Calculated properties

1. ordered Ta0.5Nb0.5C (P6_3/mmc), dilute limit of Cu doping: PBEsol solution energy of Cu 3.09 eV, enthalpy of solution of Cu at saturation 3.09 eV, ΔV per Cu atom 8.6 Å3, ΔH_sol(saturation) − ΔH_sol(elemental reference) 0.00 eV
2. Ti3N2 (Immm), dilute limit of Cu doping: r2SCAN solution energy of Cu 2.83 eV, enthalpy of solution of Cu at saturation 2.86 eV, ΔV per Cu atom -0.3 Å3, ΔH_sol(saturation) − ΔH_sol(elemental reference) 0.02 eV